First-principles data

Formula; Symmetry; Functional; Formation enthalpy [eV/atom]
HfCrN2; R-3m; r2SCAN meta-GGA; -1.33